Simulation summary

Calculations on RhIr3 [P-6m2] with r2SCAN meta-GGA yield an elastic shear modulus of 143 GPa and an E of 377 GPa. Calculations on the (0 0 1) monoclinic CsBC2F8 surface [P2_1/m] with r2SCAN meta-GGA yield an ionization energy of 7.73 eV. Calculations on tetragonal rubidium aluminum telluride (RbAlTe2) [I4/mcm] with r²SCAN+rVV10 yield a density ρ of 4.49 g cm⁻³, an energy relative to competing phases of -85 meV atom⁻¹ and an E_coh per atom of 3.34 eV/atom. With r²SCAN+rVV10, we obtain for triclinic Bi3AsS6 [P-1] (spin-restricted) a density ρ of 5.76 g cm⁻³ and an E_coh per atom of 3.26 eV/atom. Calculations on SmCo4B [P6/mmm] with r2SCAN meta-GGA (remark: 4f moments left out; the magnetic order is undecided) yield a max. atomic moment of 1.92 Bohr magnetons, a magnetic polarization J of 0.68 T and a magnitude of the spin polarisation of the Fermi-level density of states of 29 %. In the lab, it shows a saturation moment per atom of 0.527 μB. Calculations on a Cu interstitial in monoclinic yttrium tantalum nitride (YTa3N6) [P2_1/m] with the study of a defect (r²SCAN, against HSE06's band edges) yield a defect formation energy E_f (EF at midgap, most favorable chemical potentials) of 1.55 eV and an interstitial formation energy at mid-gap (elemental reference) of 1.55 eV. Calculations on monoclinic yttrium uranium oxide (Y3U2O10) [C2/m] with r2SCAN meta-GGA yield a crystal elongation from the Wulff construction of 1.14, a flatness of the equilibrium crystal habit of 1.08, a percentage of total facet area from the dominant form in the equilibrium morphology of 58 %, a mean surface energy of the equilibrium morphology of 0.86 J/m^2, a formation energy at a particle size of 5 nm of -3.662 eV/atom and a sphericity Ψ of the equilibrium particle shape of 0.84. Calculations on Hf2Al3 [Fdd2] with r2SCAN meta-GGA yield a density ρ of 8.10 g cm⁻³, an energy relative to competing phases of 20 meV atom⁻¹, an E_coh per atom of 5.18 eV/atom and a density of states at the Fermi level of 0.45 per eV per atom. Measurements on it find a density of 8.036 g/cm³ (X-ray). With r2SCAN meta-GGA, we obtain for rhombohedral barium niobium oxide (Ba3Nb2O8) [R-3] (spin-restricted) a formation energy per atom of -3.16 eV/atom. Calculations on Y3CoO6 [Cmc21] with HSE06 hybrid DFT yield a volume of 13.2 Å³ per atom. Calculations on the (1 0 1) face of orthorhombic indium tin oxide (In2SnO5) [Pnma] with r2SCAN meta-GGA yield a surface energy σ of 1.16 J/m^2. Calculations on a Co interstitial in tetragonal mercury beryllium selenide (Hg3BeSe4) [I-42m] with r²SCAN+rVV10 yield a M_tot(host cell + one Co atom) − M_tot(host cell) of 2.87 Bohr magnetons.